DFT results

Calculations on the (100) surface plane of Mg5Se2Te3 [No. 12] (9.2-Å-thick slab) with PBE yield a valence band maximum below the vacuum level of 5.18 eV.